First-principles data

Q: What does HSE06 give for the (010) surface of AgCuNiSn (P21/m) (6.5 Å film) (remark: doubtful)?
A: The electronic DOS in a window of about ±0.2 eV centered on the Fermi energy is 0.324 states/eV per atom.

Q: What does r²SCAN+SOC give for a Cu₅Sn(100) slab (Cmmm, #65) (5.7 Å thick film)?
A: The electronic DOS in a window of about ±0.2 eV centered on the Fermi energy is 0.348 states/eV per atom.

Q: What does HSE06 give for the (11-20) surface of Hf3TiP4 (P3m1) (9.0 Å film)?
A: The electronic DOS in a window of about ±0.2 eV centered on the Fermi energy is 0.386 states/eV per atom.

Task: estimate the PBEsol result for V₃Rh₂ (I4/mmm, #139).
Answer: electronic DOS in a window of about ±0.2 eV centered on the Fermi energy 1.126 states/eV per atom, GH 73.39 GPa, VRH-averaged elastic modulus E 198.3 GPa, C11 301.8 GPa, C12 187.0 GPa and C13 177.7 GPa

Task: estimate the PBEsol result for the (110) surface of Mo2IrCo (P4/mmm) (3.8 Å film) (remark: doubtful).
Answer: electronic DOS in a window of about ±0.2 eV centered on the Fermi energy 1.078 states/eV per atom

Task: estimate the r2SCAN result for the (010) surface of Pt5Cu7 (C2/m) (4.0 Å film).
Answer: electronic DOS in a window of about ±0.2 eV centered on the Fermi energy 0.864 states/eV per atom

Q: What does PBEsol give for the (100) surface of ZrAsS (Immm) (5.4 Å film) (remark: doubtful)?
A: The electronic DOS in a window of about ±0.2 eV centered on the Fermi energy is 0.303 states/eV per atom.

Q: What does r²SCAN+rVV10 give for a MoCo₃Si₅(11-20) slab (P3m1, #156) (5.7 Å thick film)?
A: The electronic DOS in a window of about ±0.2 eV centered on the Fermi energy is 0.524 states/eV per atom.

Task: estimate the r²SCAN+rVV10 result for a LuNi(010) slab (Pnma, #62) (8.0 Å thick film).
Answer: electronic DOS in a window of about ±0.2 eV centered on the Fermi energy 0.685 states/eV per atom

Q: What does HISS give for a V₅Al₄(110) slab (I4/mmm, #139) (6.1 Å thick film)?
A: The electronic DOS in a window of about ±0.2 eV centered on the Fermi energy is 0.593 states/eV per atom.

Task: estimate the r2SCAN result for a Rh₂In₉(001) slab (P2₁/c, #14) (9.7 Å thick film).
Answer: electronic DOS in a window of about ±0.2 eV centered on the Fermi energy 0.422 states/eV per atom

Task: estimate the r2SCAN result for a (0001)-oriented slab of Ta₅Mo₂ (slab thickness ca. 13 Å, Miller indices {111} in the underlying cubic lattice, Nb substitution at the outermost Ta positions).
Answer: electronic DOS in a window of about ±0.2 eV centered on the Fermi energy 1.121 states/eV per atom

Task: estimate the HSE06 result for a W₅Ag₂(110) slab (C2/m, #12) (13.1 Å thick film).
Answer: electronic DOS in a window of about ±0.2 eV centered on the Fermi energy 0.515 states/eV per atom

Task: estimate the HSE06 result for a Zr₂PdGa(110) slab (P4/mmm, #123) (6.4 Å thick film).
Answer: electronic DOS in a window of about ±0.2 eV centered on the Fermi energy 0.629 states/eV per atom

Task: estimate the WC result for an Ag₂CuZn₃(010) slab (Cmmm, #65) (19.0 Å thick film).
Answer: electronic DOS in a window of about ±0.2 eV centered on the Fermi energy 0.260 states/eV per atom

Task: estimate the r2SCAN result for Ta3W2Mo3 (Immm).
Answer: electronic DOS in a window of about ±0.2 eV centered on the Fermi energy 0.448 states/eV per atom

Task: estimate the PBEsol result for a (010)-oriented slab of CaPtGa₂ (approx. thickness 10 Å, Sr instead of the outermost Ca).
Answer: electronic DOS in a window of about ±0.2 eV centered on the Fermi energy 0.474 states/eV per atom

Task: estimate the PBEsol result for a MgFe₄Rh₅(110) slab (P4/mmm, #123) (8.4 Å thick film).
Answer: electronic DOS in a window of about ±0.2 eV centered on the Fermi energy 0.782 states/eV per atom, spin polarization near EF -27.76 % and maximum site-projected spin moment 3.227 μ_B

Task: estimate the HISS result for a Cu₂Sn₃(0001) slab (R-3c, #167) (10.5 Å thick film).
Answer: electronic DOS in a window of about ±0.2 eV centered on the Fermi energy 0.369 states/eV per atom

Task: estimate the HSE06 result for the (100) surface of SrCuO2 (Cmcm) (7.2 Å film).
Answer: electronic DOS in a window of about ±0.2 eV centered on the Fermi energy 0.225 states/eV per atom

Task: estimate the HSE12s result for MnPdP (P4/nmm, #129).
Answer: electronic DOS in a window of about ±0.2 eV centered on the Fermi energy 0.358 states/eV per atom, spin polarization near EF 22.11 % and maximum site-projected spin moment 3.480 μ_B

Task: estimate the r2SCAN result for a Fe₃Co₂Pt(10-10) slab (P-3m1, #164) (7.0 Å thick film).
Answer: electronic DOS in a window of about ±0.2 eV centered on the Fermi energy 0.502 states/eV per atom and spin polarization near EF -37.56 %

Task: estimate the r2SCAN result for a VPt₄(110) slab (I4/m, #87) (4.3 Å thick film).
Answer: electronic DOS in a window of about ±0.2 eV centered on the Fermi energy 1.475 states/eV per atom

Task: estimate the BEEF-vdW result for an Ag₂CuSnSe₄(100) slab (I-42m, #121) (14.2 Å thick film).
Answer: electronic DOS in a window of about ±0.2 eV centered on the Fermi energy 0.524 states/eV per atom

Q: What does PBEsol give for a CrFe₂Pd₈(001) slab (C2/m, #12) (11.6 Å thick film) (remark: not the ground state)?
A: The electronic DOS in a window of about ±0.2 eV centered on the Fermi energy is 1.101 states/eV per atom, the spin polarization near EF is 0.03 % and the maximum site-projected spin moment is 3.357 μ_B.

Task: estimate the r2SCAN result for an Y₅RhPd₄(101) slab (P4/mmm, #123) (13.5 Å thick film).
Answer: electronic DOS in a window of about ±0.2 eV centered on the Fermi energy 0.528 states/eV per atom

Q: What does r2SCAN give for a Sr₄Ca₃Au₂(010) slab (C2/m, #12) (8.3 Å thick film)?
A: The electronic DOS in a window of about ±0.2 eV centered on the Fermi energy is 0.884 states/eV per atom.

Task: estimate the PBEsol result for a cobaltous chromate(110) slab (Cmcm, #63) (13.4 Å thick film).
Answer: electronic DOS in a window of about ±0.2 eV centered on the Fermi energy 0.591 states/eV per atom and spin polarization near EF 7.81 %

Task: estimate the HISS result for ScMo₅ (Cmmm, #65).
Answer: electronic DOS in a window of about ±0.2 eV centered on the Fermi energy 0.415 states/eV per atom

Task: estimate the N12 result for a (101)-oriented slab of LaPd₄In₂ (~9 Å thick, indexed on the ordered crystal's axes, outermost In replaced by Sn).
Answer: electronic DOS in a window of about ±0.2 eV centered on the Fermi energy 0.454 states/eV per atom

Q: What does r²SCAN-L give for Ba2AgO4 (I4/mmm)?
A: The electronic DOS in a window of about ±0.2 eV centered on the Fermi energy is 0.222 states/eV per atom.

Task: estimate the HISS result for a Rh₃In(100) slab (I4/mmm, #139) (5.9 Å thick film).
Answer: electronic DOS in a window of about ±0.2 eV centered on the Fermi energy 0.691 states/eV per atom